{"compound": "BiNaTe2", "space_group": "R-3m, No. 166", "method": "DFT (PBEsol)", "remark": "doubtful: it relaxed to a cell whose proportions differ from the given one's by over 8%", "mean electronic relative permittivity": 14.00, "long-wavelength refractive index (mean over directions)": 3.741}
{"compound": "Be2Na2SbAs", "space_group": "P-6m2, No. 187", "system": "1/1 SL", "method": "DFT (PBEsol)", "remark": "doubtful", "mean electronic relative permittivity": 9.395, "long-wavelength refractive index (mean over directions)": 3.065}